First-principles data

| Compound | Symmetry | System | Theory | Calculated Eg [eV] |
|---|---|---|---|---|
| Ti4AuInC2 | P-6m2 | - | WC | 0.00 |
| cubic double perovskite barium holmium tantalate | - | - | HSE06 hybrid DFT | 5.01 |
| MgZn2P2 | C2/m | - | SOGGA | 0.46 |
| Mg3CdAsSe2I | P1 | - | DFT-LDA | 1.31 |
| Ca₄PtAu | P4/mmm | - | mBEEF | 0.00 |
| Mg₆La₂Ge₃ | P6̄2m | (101̄0) face, film 21.3 angstroms in thickness | r2SCAN+SOC | 0.00 |
| Mn₃CdGe₂ | P6/mmm | - | HSE06 hybrid DFT | 0.00 |
| Cs₂Pt₂NiSe₄ | Fmmm | (110) face, film 8.5 angstroms in thickness | r2SCAN+rVV10 | 0.00 |
| TiCoNi₄Al₄ | Cm | (010) face, film 6.1 angstroms in thickness | mBEEF | 0.00 |
| Zr₆B₃N₂ | C2/m | - | HSE06 hybrid DFT | 0.00 |
| SrIn2I4 | C2/m | (100) surface, 18.2 Å film | DFT (PBEsol) | 2.29 |
| Hf₅In | P6̄2m | - | HSE12 | 0.00 |